Computed values

With r2SCAN meta-GGA, we obtain for tetragonal BaRh<sub>4</sub>Ge<sub>4</sub> (I4/m, no. 87) a volume of 18.9 Å³/atom.
With r2SCAN meta-GGA, we obtain for monoclinic cupric ferrite (CuFe<sub>2</sub>O<sub>4</sub>) (C2/c, no. 15) a volume of 10.4 Å³/atom.
With HSE06 hybrid DFT, we obtain for cubic calcium fluorotitanate (CaTiF<sub>6</sub>) (Fm-3m, no. 225) an energy of formation of -3.83 eV/atom.
With DFT (PBE), we obtain for cubic NiAsSe (P2<sub>1</sub>3, no. 198) an energy of formation of -0.29 eV/atom.